When 2H-WSe2 (P63/mmc) with 12.5% of the W atoms replaced by Nb (2.0×10²¹ cm⁻³) (ordered uncharged dopants in a bulk layered crystal, r2SCAN+rVV10-optimized lattice of the undoped material, spin-orbit effects ignored) is calculated with LAK on r2SCAN+rVV10 geometries (remark: the same calculation in HSE06 missed its lab check), the optical effective mass along c (undoped host with as many holes in rigid bands) is 1.44 m_e and the optical effective mass perpendicular to c (undoped host with as many holes in rigid bands) is 0.738 m_e.
We ran PBEsol ΔSCF on r2SCAN+rVV10 geometries on an N atom (in a molecule with no bond to the surface; bonded to 2 C and Hf; accepting an H bond from O; one of 3 alike) of intact adsorbed HfCp(NMe2)3 on α-cristobalite SiO2(101) with 4.9 single silanols per nm² (coverage 0.61 per nm²) (remark: its lab check passed, but had no case like this) and found that its core-level N 1s binding energy (from the vacuum level of the adsorbate-free surface, calibrated to one measured line) is 403.79 eV.
When H2 adsorbed on bare WC(0001), ending in W (0.88 nm² cell) is calculated with r2SCAN+rVV10 (remark: not checked against measurements), the molecular adsorption energy (negative if bound) is -0.54 eV.
When interstitial H atom in the vicinity of the a-HfO2/a-In3GaZn2O8 interface (on the a-HfO2 side, 6.2 Å from interface 2, bonds: 1 O at charge +1, 3 Hf at charge -1) is calculated with HSE06 (remark: one site in one model; one charge is only metastable; this method missed its lab check), the transition level above valence band of amorphous In3GaZn2O8 (+1/-1) is 3.88 eV, the transition level below conduction band of amorphous In3GaZn2O8 (+1/-1) is -1.62 eV, the transition level above valence band of amorphous HfO2 (+1/-1) is 3.78 eV and the transition level below conduction band of amorphous HfO2 (+1/-1) is 1.77 eV.
We ran ωB97M-V//ωB97X-D3(BJ) on the BCl2⁺ + AsH3 dissociation channel of isolated BCl2(AsH3)⁺ (remark: not checked against measurements) and found that its dissociation energy at 0 K is 1.70 eV.
When an O atom (neighbours Ga at 1.79 Å (which has 3 O), Zn at 1.94 Å (4 O), Zn at 1.96 Å (4 O); 3.13 Å from the defect) at an O vacancy (charge +1; the missing O was bonded to 1 Ga and 2 Zn; nearest metals Ga at 1.9 Å, Zn at 2.2 Å, Zn at 2.3 Å, Zn at 3.3 Å and Zn at 3.4 Å) in a-GaZnO (Ga:Zn = 1:2) is calculated with HSE06 on r2SCAN geometries (remark: not checked against measurements; a learned potential made the glass; this form is never the stable one in HSE06), the isotropic ¹⁷O hyperfine coupling is -39.9 MHz, the principal ¹⁷O hyperfine value (smallest in size) is -30.5 MHz, the principal ¹⁷O hyperfine value (middle in size) is -31.1 MHz and the principal ¹⁷O hyperfine value (largest in size) is -58.1 MHz.
When cleavage on the (310) plane of cubic Mo [Im-3m] (cut across the 1.00 Å interlayer gap) is calculated with r2SCAN+rVV10 on r2SCAN geometries (remark: not checked against measurements; r2SCAN probably overstates the clean faces' magnetism), the relaxed work of separation (both faces together, in the 1×1 cell) is 7.41 J/m², the rigid work of separation (both faces together, unrelaxed) is 8.10 J/m² and the peak traction (in rigid separation, estimated at r2SCAN's peak opening) is 43.0 GPa.
We ran ωB97M-V//r2SCAN+rVV10 on the etch step (*N)2SiF2 + H2(g) → (*N)SiHF2 + *NH (H2 breaking the Si-N back bond; once the site has reacted with 1 HF; the site also has a dative bond to *NH2) on (0001) surface of β-Si3N4 with 6.0 NH2 nm⁻² and 6.0 NH nm⁻² (1.50 nm² surface cell) (remark: not checked against measurements) and found that its adsorption energy before reaction (negative if bound) is -0.10 eV.
When TaCl5 adsorbed on a full inhibitor layer of aniline (bound by aniline → C6H6N* + ½ H2; 2.0 per nm²) on bare tungsten(110) (1.48 nm² supercell) is calculated with rev-vdW-DF2//r2SCAN+rVV10 (remark: not checked against measurements; the inhibitors move aside, over an unknown barrier), the molecular adsorption energy (negative if bound) is -2.37 eV.
When the gas-phase dissociation SiH3(OEt) → SiH2(OEt) + H is calculated with r2SCAN-D4//ωB97X-D3(BJ) (remark: not checked against measurements), the bond dissociation energy at 0 K is 3.72 eV.
We ran LAK + Landauer transport on W on the Ni site at the (110) twin boundary in MnP-type NiSi (1.47 at/nm² of solute) (remark: the same calculation in r2SCAN missed its lab check on pure metals' clean boundaries; may not be converged) and found that its specific resistance added to the clean boundary's is 0.4 fΩ m², its specific resistance is 1.59 fΩ m², its mean electron reflection probability is 48.8 % and its Landauer conductance per area is 0.3070 ×10¹⁵ S/m².
When vacancy-compensated Sc-doped Hf0.5Zr0.5O2 (monoclinic, P21/c) with 6.25% Sc on cation sites and 1.56% vacancies on O sites (film constrained in plane to the (001) net of the polar phase, biaxially strained by -3%, own lowest-energy orientation, alloy modeled by one Hf15Zr15Sc2O63 SQS) is calculated with r2SCAN+rVV10 (remark: not checked against measurements), the mean static permittivity (at fixed strain) is 17.1, the static permittivity normal to the film (at fixed strain, with its long axis along the film's normal and its twofold axis in the film's plane) is 15.1, the mean optical permittivity is 4.73, the lowest principal static permittivity (at fixed strain) is 14.8, the middle principal static permittivity (at fixed strain) is 17.9 and the highest principal static permittivity (at fixed strain) is 18.7.
We ran RPBE + transition-state theory with r2SCAN vibrations on RhSi [P213] (stoichiometric crystal) (remark: the same calculation in r2SCAN missed its lab check on diffusion in compounds; a lower path may exist) and found that its Arrhenius activation energy at 300 °C of the net-transport (not tracer) diffusivity of Si is 1.70 eV, its log10 of the net-transport (not tracer) diffusivity of Si in cm²/s at 100 °C is -23.8, its log10 of the net-transport (not tracer) diffusivity of Si in cm²/s at 300 °C is -15.8 and its log10 of the net-transport (not tracer) diffusivity of Si in cm²/s at 400 °C is -13.6.
We ran transition-state theory on rev-vdW-DF2//r2SCAN+rVV10 (no better than guessing on published processes) on the initial uptake of bis(ethylcyclopentadienyl)ruthenium after the inhibitor pentanenitrile (100 Pa; a full layer wherever it stays) on clean Ru(0001) vs. SiOCH modelled as methylated a-SiO2 with 2.8 Si-CH3/nm² and 1.4 OH/nm² (gas-phase precursor at a pressure of 10 Pa) (remark: this method missed its lab check on sticking probabilities; first steps on ideal surfaces, not a film's selectivity; one patch of a glass that a learned potential made; the limits are for a further step that takes 1 s or no time; the slab may have a lower form; this approach missed its lab check on selectivity; uptake on Ru(0001) is rough; uptake on SiOCH may be too high) and found that its lower limit of log10 of the uptake rate on Ru(0001) over that on SiOCH (150 °C) is 13.0 and its upper limit of log10 of the uptake rate on Ru(0001) over that on SiOCH (150 °C) is 16.0.
When CHCCHCHC adsorbed on Co(0001) is calculated with rev-vdW-DF2, the shortest bond from adsorbate C to surface Co is 1.88 Å, the longest C-C bond length within the adsorbate is 1.45 Å and the longest C-H bond length within the adsorbate is 1.10 Å.
When an SnS-type monolayer of GeS (at +1% biaxial strain, relaxed from a polar start) is calculated with HSE06 on r2SCAN+rVV10 geometries (remark: not checked against measurements), the calculated band gap is 2.47 eV.